Computed values

Formula, Space group, Method, Formation energy [eV per atom]
Al₂In₄NSb₅, "Pm, No. 6", MACE-MPA-0 (machine-learned potential), 0.00
SnAl₂SrBa₂Se₉, "P3̄m1, No. 164", GGA-PBEsol, -0.98
intermetallic NbRu₅RhAl₅, "I4̄m2, No. 119", SevenNet-l3i5 (machine-learned potential), -0.74
tetragonal TiSnO₃, -, GGA-PBEsol, -2.39